Simulation summary

4H-SiC, C-site P adjacent to C-site Cl, 4H polytype, charge -1, spin 1/2, on the hexagonal site of C and the quasi-cubic site of C, about C1 symmetry, nucleus: Si with 3 C at 1.83 to 1.84 Å and 1 Cl at 2.38 Å, with the most spin by HSE06 (remark: probably depends on the cell's size; the isotropic part lacks core polarization) => Si-29 contact hyperfine constant -66.4 MHz, ²⁹Si anisotropic hyperfine parameter b (with A∥ = a + 2b) -37.5 MHz
diamond cubic Si (Fd$\bar{3}$m, #227), substitutional Pt adjacent to substitutional Ga, charge 0, spin 1/2, about Cs symmetry, nucleus: Si with 4 Si at 2.35 to 2.36 Å, 3.95 Å from the atom with the most spin, mean of 2 alike by r²SCAN on HSE06 geometries (remark: the isotropic part lacks core polarization) => Si-29 contact hyperfine constant -27.5 MHz, ²⁹Si anisotropic hyperfine parameter b (with A∥ = a + 2b) -4.66 MHz